According to DFT-r2SCAN, LiSbTe2 (R-3m) has a computed band-gap energy of 0.94 eV.

At the DFT-PBE level, the In-Bi compound InBi (P4/nmm, no. 129) (+0.5% biaxial strain in the (001) plane) shows an electronic density of states near the Fermi level (within about 0.2 eV) of 0.291 states/eV per atom.